First-principles data

Ta3Cu2 (space group I4/mmm) by HSE06 → frequency of the lowest Γ-point optical mode (negative values denote imaginary frequencies) 97.90 cm^-1
Hf3ScPd2Au6 (space group I4mm) by r2SCAN → density of states within about 0.4 eV of the Fermi energy 0.321 states/eV per atom, Γ-point frequency of the computational cell's topmost phonon branch 235.4 cm^-1, enthalpy of mixing ΔH_mix from the P4mm end members Sc2PdAu3 and Hf2PdAu3 -0.529 meV per atom
In3GaP3As (space group Amm2), +3% (001) biaxial strain by SevenNet-0 (machine-learned potential) → E_strain 11.72 meV per atom, average in-plane stress (tensile positive) 2.356 GPa
In2SnTe4S (space group P1) by r2SCAN (remark: doubtful: it relaxed to a cell whose proportions differ from the given one's by over 8%) → formation energy from the elements -0.3 eV/atom
TaNi5 (space group P-62m), -3% uniaxial strain along [0001] by r2SCAN → mean transverse normal strain 0.957 %
Al2NP (space group Pmn21) by evGW0@r²SCAN → calculated lowest direct bandgap 1.599 eV
MgCu5 (space group Cmmm) by HSE06 → calculated E_g 0.0 eV
Fe4Ir (space group I4/m) by SevenNet-0 (machine-learned potential) → Hill shear modulus 48.32 GPa, VRH-averaged elastic modulus E 132.2 GPa, single-crystal elastic constant C11 216.3 GPa, single-crystal elastic constant C12 109.3 GPa, single-crystal elastic constant C13 170.5 GPa, single-crystal elastic constant C33 218.3 GPa
Sn2MoSiO6 (space group R3) by SCAN+rVV10 (remark: doubtful: it includes the strain energy of another functional's geometry) → formation energy from the elements -2.0 eV/atom
D022 TaPd3 (space group I4/mmm), +1.5% (001) biaxial strain by CHGNet 0.3.0 (machine-learned potential) → frequency of the lowest Γ-point optical mode (negative values denote imaginary frequencies) 65.15 cm^-1
TiCuZnGe (space group Pmmm) by RPA@r²SCAN → formation energy from the elements -0.3 eV/atom
MgAg2SiS4 (space group I-4) by PET-MAD-S 1.6 (machine-learned potential) → single-crystal elastic constant C44 18.89 GPa, ν_VRH 0.382, polycrystalline longitudinal sound velocity 4.546 km s⁻¹, v_t (polycrystal) 1.989 km s⁻¹, θ_D from the mean sound velocity 239.7 K
SrAu4P2 (space group R-3m) by rVV10 → calculated E_g 0.0 eV
HfMoN (space group P4/nmm) by HSE06 → frequency of the lowest Γ-point optical mode (negative values denote imaginary frequencies) 125.1 cm^-1
Ti2PtRe (space group P4/mmm) by PBEsol → V/N 15 Å³/atom
MgRuIrAl (space group F-43m) by PBEsol+DMFT → largest screened d-shell local moment in the paramagnetic phase 0.192 Bohr magnetons, highest instantaneous on-site magnetic moment of the d electrons 1.390 Bohr magnetons, ratio of the quasiparticle effective mass to the band mass 1.169